crystal & symmetry & system & method & remark & result \\
\hline
C16H4Cl4N4 & P-1 & - & r2SCAN+D3(BJ) & doubtful & hole effective mass mh* harmonically averaged over directions 1.425 m0 \\
SrHOCl & P63mc & +2.25% biaxial strain in the (11-20) plane, other dimensions held & DFT (PBEsol) & doubtful & hole effective mass mh* harmonically averaged over directions 1.983 m0 \\
ZrMo2O8 & P-3m1 & - & rev-vdW-DF2 & doubtful & hole effective mass mh* harmonically averaged over directions 3.221 m0 \\
alpha-O & C2/m & -4.5% biaxial strain in the (100) plane, other dimensions held & HSE06+D3(BJ) & doubtful: the cells may differ in a second way, such as a distortion that only some of them made, so their differences needn't come from the stated change & hole effective mass mh* harmonically averaged over directions 3.338 m0 \\
Ca2Zr2S3O3 & Fmm2 & - & GAM & doubtful & hole effective mass mh* harmonically averaged over directions 0.830 m0 \\
Be2HgZnTeSe3 & Cm & - & DFT (PBEsol) & - & hole effective mass mh* harmonically averaged over directions 0.257 m0 \\
C16H2Br2F10N4 & P-1 & at 6 GPa & vdW-DF2 & - & hole effective mass mh* harmonically averaged over directions 2.361 m0 \\
Sc2VPO8 & I-4m2 & at 6 GPa & PBEsol+U & - & hole effective mass mh* harmonically averaged over directions 4.856 m0 \\
C6F6 & P21/c & - & r2SCAN meta-GGA & - & hole effective mass mh* harmonically averaged over directions 4.804 m0 \\
PdSi3P4 & I-42m & - & DFT (PBEsol) & doubtful: the gap is so narrow that the bands may be inverted & hole effective mass mh* harmonically averaged over directions 0.245 m0 \\
Mg3Zn3S5Se & P1 & +2.4% uniaxial strain along [100], other dimensions held & DFT (PBEsol) & - & hole effective mass mh* harmonically averaged over directions 0.517 m0; total energy per atom referenced to zero strain 3.455 meV atom⁻¹; applied uniaxial stress (σ > 0 for tension) 2.291 GPa \\
HfZr2S3Se3 & Cm & -0.8% biaxial strain in the (001) plane & rev-vdW-DF2 & - & hole effective mass mh* harmonically averaged over directions 0.280 m0; total energy per atom referenced to zero strain 1.507 meV atom⁻¹; average in-plane stress (tensile positive) -1.203 GPa \\
ilmenite-type ZnTiO3 & R-3 & +1% biaxial strain in the (0001) plane & DFT (PBEsol) & doubtful & hole effective mass mh* harmonically averaged over directions 1.449 m0 \\
ZnAl4Sb4S & R3m & on the lattice of ZnAl4As4S & rSCAN & - & hole effective mass mh* harmonically averaged over directions 0.277 m0 \\
Ag2O3 & Fdd2 & -1% biaxial strain in the (100) plane & r2SCAN meta-GGA & doubtful & hole effective mass mh* harmonically averaged over directions 2.884 m0 \\
ordered Ba0.5Sr0.5Cl2 & P4/mmm & - & mBJ & doubtful & hole effective mass mh* harmonically averaged over directions 1.462 m0 \\
MgIn2SiO6 & R-3 & on the lattice of MgY2SiO6 & r2SCAN meta-GGA & - & hole effective mass mh* harmonically averaged over directions 2.240 m0; Voigt–Reuss–Hill shear modulus 92.81 GPa; E_VRH 232.4 GPa; elastic modulus C11 326.4 GPa; elastic modulus C12 122.5 GPa \\
Al2AgAuO4 & P-6m2 & - & WC & - & hole effective mass mh* harmonically averaged over directions 0.462 m0 \\
La2YCu3O6 & C2/m & - & r2SCAN meta-GGA & doubtful & hole effective mass mh* harmonically averaged over directions 2.022 m0 \\
Zn2Ge2PAs3 & C2 & - & DFT (PBEsol) & - & hole effective mass mh* harmonically averaged over directions 0.078 m0 \\
C8H10N2 & P21/c & at 4 GPa & r2SCAN meta-GGA & - & hole effective mass mh* harmonically averaged over directions 1.323 m0 \\
C7H6N2 & P21 & at 0.5 GPa & rVV10 & doubtful & hole effective mass mh* harmonically averaged over directions 5.767 m0 \\
Ba2MgB2O6 & R-3m & - & r2SCAN meta-GGA & - & hole effective mass mh* harmonically averaged over directions 1.332 m0 \\
Sc3Ag3ReSe8 & R-3m & - & r2SCAN meta-GGA & - & hole effective mass mh* harmonically averaged over directions 0.284 m0 \\
Cd4MnS4Se & I-4 & spins ferromagnetic & DFT (PBEsol) & - & hole effective mass mh* harmonically averaged over directions 0.199 m0; Voigt–Reuss–Hill shear modulus 16.77 GPa; E_VRH 46.08 GPa; elastic modulus C11 79.60 GPa; elastic modulus C12 49.36 GPa; elastic modulus C13 54.57 GPa \\
HfW2Se8 & P-3m1 & - & rev-vdW-DF2 & - & hole effective mass mh* harmonically averaged over directions 0.507 m0 \\
SrHgGeSe4 & Ama2 & - & DFT (PBEsol) & - & hole effective mass mh* harmonically averaged over directions 0.560 m0 \\
B2SbAs & Cm & +3% uniaxial strain along [100], other dimensions held & DFT (PBEsol) & - & hole effective mass mh* harmonically averaged over directions 0.288 m0; applied uniaxial stress (σ > 0 for tension) 7.441 GPa \\
Mg4S2SeTe & P-4m2 & - & HLE17 & - & hole effective mass mh* harmonically averaged over directions 0.829 m0 \\
Ga2Si2O7 & C2/m & -3.6% uniaxial strain along [001], other dimensions held & TASK & - & hole effective mass mh* harmonically averaged over directions 1.646 m0 \\
C8H18N2O4 & C2/m & - & AK13 & doubtful & hole effective mass mh* harmonically averaged over directions 5.629 m0 \\
C7H3ClN2O2 & P-1 & - & r2SCAN+D3(BJ) & doubtful & hole effective mass mh* harmonically averaged over directions 3.495 m0 \\